Compound & Space group & System & Method & Remark & Result \\
\hline
NaGe2VO6 & C2/c & (110) surface, ending in GeO over O & r2SCAN+U & - & moment within spheres of topmost atoms (V) 0.71 μB \\
AuGa & Pnma & (011) surface, ending in Ga over Au & r2SCAN meta-GGA & - & surface energy 0.76 J/m² \\
calcium titanate-type magnesium aluminate & - & Be$_\text{Al}$ & HSE06 hybrid DFT & further charges may be stable & transition level above valence band (+1/0) 0.37 eV; transition level below conduction band (+1/0) 6.74 eV; transition level above valence band (0/-1) 1.03 eV; transition level below conduction band (0/-1) 6.09 eV \\
monoclinic Sr$_{2}$Zr$_{3}$O$_{8}$ & C2/m, #12 & V$_\text{Sr}$ & r2SCAN with HSE06 band edges & - & transition level above valence band (-1/-2) 1.54 eV; transition level below conduction band (-1/-2) 3.97 eV \\
BaMo3O10 & P21/c & C on O's site, site 4e at 0.37 0.12 0.11 & r2SCAN with HSE06 band edges & - & unpaired electrons (charge +4) 0.00; unpaired electrons (charge +3) 1; unpaired electrons (charge +2) 0.00; unpaired electrons (charge -2) 0.00 \\
triclinic C$_{24}$H$_{22}$Na$_{2}$O$_{12}$P$_{4}$ & P$\bar{1}$, #2 & (001) surface plane, outermost layer Na, subsurface O, from the bulk band edges & HSE06 hybrid DFT & - & ionization potential 6.11 eV \\
monoclinic hafnium oxide & - & Ba$_\text{Hf}$-F$_\text{i}$ pair & PBE0 & Ba_Hf–F_i can rearrange into a lower defect & transition level above valence band (0/-1) 1.33 eV; transition level above valence band (-1/-3) 2.60 eV \\
monoclinic RuPSe & P2$_{1}$/c, #14 & O$_\text{Se}$, defect formation energy minimized over growth conditions & r2SCAN with HSE06 band edges & further charges may be stable & formation energy with Fermi level at valence band top (charge +2) 1.73 eV; formation energy with Fermi level at valence band top (charge +1) 2.05 eV; formation energy with Fermi level at valence band top (charge 0) 2.29 eV; formation energy with Fermi level at valence band top (charge -1) 2.80 eV; formation energy with Fermi level at valence band top (charge -2) 3.53 eV \\
WMn2B4 & Immm & neutral Mn vacancy, Mn-rich & r2SCAN meta-GGA & - & unrelaxed formation energy 2.23 eV \\
cubic tantalum dihydride & Fm$\bar{3}$m, #225 & (110) surface plane, outermost layer a half-occupied layer of TaH$_{2}$, subsurface TaH$_{2}$ & r2SCAN meta-GGA & - & surface energy 1.45 J/m² \\
rhombohedral Hf$_{4}$C$_{3}$N & R$\bar{3}$m, #166 & - & r2SCAN meta-GGA & - & volume 12.3 Å³ per atom \\
tetragonal MgHg$_{2}$CdTe$_{4}$ & I$\bar{4}$2m, #121 & V$_\text{Mg}$, defect formation energy minimized over growth conditions & r2SCAN+rVV10 with HSE06 band edges & further charges may be stable & formation energy with Fermi level at valence band top (charge +4) 1.51 eV; formation energy with Fermi level at valence band top (charge +3) 1.28 eV; formation energy with Fermi level at valence band top (charge +2) 1.03 eV; formation energy with Fermi level at valence band top (charge 0) 1.34 eV; formation energy with Fermi level at valence band top (charge -2) 2.18 eV \\
AsP5 & Cm & Se on P's site, site 2a at 0.26 0 0.14, in the growth that favours it most & r2SCAN+rVV10 with HSE06 band edges & - & formation energy with Fermi level at valence band top (charge +1) 0.81 eV; formation energy with Fermi level at valence band top (charge 0) 1.01 eV; formation energy with Fermi level at valence band top (charge -1) 1.51 eV \\
orthorhombic CoMoTeO$_{6}$ & P2$_{1}$2$_{1}$2, #18 & (013) surface plane, outermost layer a half-occupied layer of O, subsurface a half-occupied layer of Te, O (out of CoO$_{2}$), a half-occupied layer of O, Mo, O, O, a half-occupied layer of O, CoO (out of CoO$_{2}$), a half-occupied layer of Te, CoO$_{2}$, a half-occupied layer of O and Mo & r2SCAN+U+rVV10 & - & surface energy 0.58 J/m² \\
orthorhombic Zr$_{4}$BN$_{2}$ & Cmcm, #63 & (001) surface plane, outermost layer a half-occupied layer of ZrB, subsurface Zr & r2SCAN meta-GGA & - & surface energy 2.07 J/m² \\
monoclinic aluminum niobate & C2/m, #12 & Cl$_\text{O}$, atomic position 4i: 0.14, 0, 0.03 & r2SCAN with HSE06 band edges & - & zero phonon line (hole capture at charge 0) 4.03 eV; relaxation energy (hole capture at charge 0) 0.59 eV; mean phonon energy (hole capture at charge 0) 99 meV; classical barrier to nonradiative capture (hole capture at charge 0) 5.07 eV; emission peak if radiative (hole capture at charge 0) 3.44 eV; emission width at 300 K (hole capture at charge 0) 0.58 eV \\
orthorhombic tin tetraborate & Pmn2$_{1}$, #31 & V$_\text{Sn}$, defect formation energy minimized over growth conditions & r2SCAN with HSE06 band edges & further charges may be stable & formation energy with Fermi level in mid gap -0.07 eV \\
orthorhombic indium titanate & Pnma, #62 & Ti$_\text{i}$ & r2SCAN with HSE06 band edges & further charges may be stable & zero phonon line (hole capture at charge +3) 2.93 eV; relaxation energy (hole capture at charge +3) 0.95 eV; mean phonon energy (hole capture at charge +3) 68 meV; lower bound on the Huang Rhys factor (hole capture at charge +3) 14.0; classical barrier to nonradiative capture (hole capture at charge +3) 1.03 eV; emission peak if radiative (hole capture at charge +3) 1.98 eV \\
ScSiSe3 & R-3 & - & r2SCAN+rVV10 & - & layer thickness between outermost nuclei 3.43 Å; layer strain when freed 0.0 %; layer spacing in the crystal 6.66 Å; shortest contact between layers 3.88 Å \\
triclinic RbSbS$_{2}$ & P$\bar{1}$, #2 & F$_\text{S}$, atomic position 2i: 0.33, 0.98, 0.37 & HSE06 hybrid DFT & - & transition level above valence band (+1/-1) 1.71 eV; transition level below conduction band (+1/-1) 0.99 eV \\
tetragonal NbPd$_{6}$Au & P4/mmm, #123 & (101) surface plane, outermost layer 2 Pd, subsurface NbPd and, on the other side, outermost layer PdAu, subsurface 2 Pd & r2SCAN meta-GGA & - & mean surface energy 1.94 J/m²; mean tensile surface stress averaged over directions 1.9 N/m \\
triclinic nickel metavanadate & - & neutral v$_\text{O}$, 2i site at (0.34, 0.17, 0.39), O-rich conditions & r2SCAN+U & - & change of net moment -2 μB \\
m-zirconia & - & Al$_\text{Zr}$-Ge$_\text{Zr}$ pair & r2SCAN meta-GGA & - & metastable transition level above valence band (-1/-2) 3.38 eV; metastable transition level above valence band (-2/-3) 2.89 eV \\
orthorhombic BaGa$_{2}$Se$_{4}$ & Cccm, #66 & Se$_\text{Ga}$, defect formation energy minimized over growth conditions & r2SCAN+rVV10 with HSE06 band edges & - & formation energy with Fermi level at valence band top (charge +3) 0.71 eV; formation energy with Fermi level at valence band top (charge +2) 0.64 eV; formation energy with Fermi level at valence band top (charge +1) 0.53 eV; formation energy with Fermi level at valence band top (charge 0) 1.58 eV; formation energy with Fermi level at valence band top (charge -1) 3.07 eV; formation energy with Fermi level at valence band top (charge -2) 5.25 eV \\